Calculated properties

Ca3ScCoO6 [R-3c], Co-site Sn, 1 out of 4 by HSE06 hybrid DFT (remark: doubtful) => computed width of the largest electronic gap close to EF 1.313 eV
CdHgSeTe (010) surface [Pmc2_1], t_film = 7.7 Å by r2SCAN meta-GGA => electron affinity (EA) 4.0 eV
SrCa5Ag6 [P2/m], neutral Ca vacancy (site 2 of 3), 24-atom cell by HSE12s => DOS near EF (about ±0.4 eV) 0.499 states/eV per atom
La2Ni2Ga [C2/c] by r²SCAN+rVV10 => DOS near EF (about ±0.2 eV) 0.663 states/eV per atom
Cu5S4 [I-42m], neutral Cu vacancy (site 2 of 3), 36-atom cell by r2SCAN meta-GGA => DOS near EF (about ±0.4 eV) 0.664 states/eV per atom
Ni4Si (110) surface [I4/m], t_film = 3.8 Å by mBEEF (remark: doubtful: it includes the strain energy of another functional's geometry) => surface energy 2.5 J m-2
BeZnTe2 [Pmc21], neutral Kr interstitial, 32-atom cell by SCAN+rVV10 => computed width of the largest electronic gap close to EF 1.656 eV, computed energy of the lowest unoccupied state relative to the highest occupied state 1.656 eV
Mn4CrO8 [C2/m], neutral Cr-on-Mn antisite (site 1 of 3), supercell of 26 atoms by r2SCAN meta-GGA (remark: not the ground state; doubtful) => spin polarisation of the electronic states near the Fermi level 4.19 %